{"formula": "La₂YO₃(101̄3) surface", "sg": "P3̄m1, No. 164", "xc": "r2SCAN+rVV10", "vacuum work function [eV]": 2.9}
{"formula": "MoAlSi", "sg": "P3212", "case": "(2-1-11) surface", "xc": "r2SCAN", "vacuum work function [eV]": 4.5}
{"formula": "HfTi₂AlN(011) surface", "sg": "Cmcm, No. 63", "xc": "r2SCAN", "vacuum work function [eV]": 3.8}
{"formula": "GaZr₄P₂Te₄(100) surface", "sg": "Pmma, No. 51", "xc": "r2SCAN", "vacuum work function [eV]": 4.2}
{"formula": "ZrZnIn(101̄2) surface", "sg": "P6₃/mmc, No. 194", "xc": "r2SCAN", "vacuum work function [eV]": 4.1}
{"formula": "BaYO2", "sg": "R-3m", "case": "(01-12) surface", "xc": "r2SCAN+rVV10", "vacuum work function [eV]": 2.9}
{"formula": "Hf₁₁Au₆N₆(001) surface", "sg": "Pmmn, No. 59", "xc": "r2SCAN", "vacuum work function [eV]": 4.1}
{"formula": "VB₂ (vanadium diboride)", "sg": "C2/m, No. 12", "case": "(001) slab", "xc": "r2SCAN", "vacuum work function [eV]": 6.5, "measured": "VB2 (P6/mmm): work function 3.88 eV (probably effective work function, type uncertain, thermionic emission)"}
{"formula": "Sc₃ZnC(110) surface", "sg": "Pm3̄m, No. 221", "xc": "r2SCAN", "vacuum work function [eV]": 2.7}
{"formula": "YAu₂(112) surface", "sg": "I4/mmm, No. 139", "xc": "r2SCAN+rVV10", "vacuum work function [eV]": 3.3}
{"formula": "FeNi₁₅Cu₄(001) surface", "sg": "P2₁/m, No. 11", "xc": "r2SCAN", "vacuum work function [eV]": 4.7}
{"formula": "Pt3Te8", "sg": "R-3", "case": "(10-10) surface", "xc": "r2SCAN", "vacuum work function [eV]": 4.6}
{"formula": "ZnAl₂(0001) surface", "sg": "P3̄m1, No. 164", "xc": "r2SCAN", "vacuum work function [eV]": 4.3}
{"formula": "Ta₂Co₂GaAs(102) surface", "sg": "I4̄2d, No. 122", "case": "ISPIN = 1", "xc": "r2SCAN", "vacuum work function [eV]": 4.4}
{"formula": "Hf5Si4", "sg": "P41212", "case": "(101) surface", "xc": "r2SCAN", "vacuum work function [eV]": 4.5}
{"formula": "Ti3Pd2AuBN2", "sg": "P2/m", "case": "(103) surface", "xc": "r2SCAN", "vacuum work function [eV]": 4.1}
{"formula": "TiFe", "sg": "Pm-3m", "case": "(221) surface, no spin", "xc": "r2SCAN", "vacuum work function [eV]": 4.0}
{"formula": "HfTi2N3", "sg": "P63/mmc", "case": "(10-18) surface", "xc": "r2SCAN", "vacuum work function [eV]": 3.6}
{"formula": "ZrIrAu", "sg": "Cmcm", "case": "(010) surface", "xc": "r2SCAN", "vacuum work function [eV]": 4.8}
{"formula": "Ti₃O(0001) surface", "sg": "P3̄1c, No. 163", "xc": "r2SCAN", "vacuum work function [eV]": 4.6}
{"formula": "Ta5Ge3", "sg": "I4/mcm", "case": "(111) surface", "xc": "r2SCAN", "vacuum work function [eV]": 4.3}
{"formula": "Sc₃W₈N₁₆(0001) surface", "sg": "R3̄m, No. 166", "xc": "r2SCAN", "vacuum work function [eV]": 7.2}
{"formula": "IrOs₂O₆(001) surface", "sg": "Pbcn, No. 60", "xc": "r2SCAN", "vacuum work function [eV]": 5.8}
{"formula": "ScVRu₂(221) surface", "sg": "P4/mmm, No. 123", "xc": "r2SCAN", "vacuum work function [eV]": 3.6}